{"formula": "amorphous In-Ga-Zn oxide (In:Ga:Zn = 4:1:1)", "case": "H atom (neighbours In at 1.79 Å (which has 4 O), In at 2.39 Å (5 O); nearest O at 2.62 and 2.63 Å) at an O vacancy holding one H (charge +1; as H on metal; the missing O was bonded to 4 In; nearest metals In at 2.0 Å, In at 2.3 Å, In at 2.6 Å, In at 2.6 Å and In at 3.5 Å)", "xc": "DFT-r2SCAN", "remark": "such values missed their lab check, which had only other elements; a learned potential made the glass", "nuclear quadrupole coupling constant C_Q of ²H [MHz]": 0.054, "EFG asymmetry parameter η": 0.09}
{"formula": "(001) silicon with a nitrided SiO2 dielectric", "case": "Si atom (bonded to 1 F at 1.60 Å and 3 Si at 2.34 to 2.40 Å; bonded to the added F; 1.4 Å into the Si from the interface) at a Si dangling bond (backed by three Si) with added F (charge 0; 0.6 Å into the Si from the interface) in a stack", "xc": "PBEsol ΔSCF on HSE06 geometries", "remark": "atoms' shifts narrowly missed their lab check; one small model of the interface; the frozen core made Si's shifts 12% too large in test molecules", "Si 2p XPS chemical shift from the mean binding energy inside the defect-free silicon [eV]": 0.99, "initial-state part of ΔE_B(Si 2p) w.r.t. the mean E_B of interior sites in the Si with the defect absent [eV]": 0.63, "final-state contribution to the Si 2p core-level shift relative to the mean line inside defect-free Si [eV]": 0.36}